Within DFT-PBEsol, rhombohedral Cu3TeSe3Br [R3m] is found to have a bulk modulus K of 50 GPa.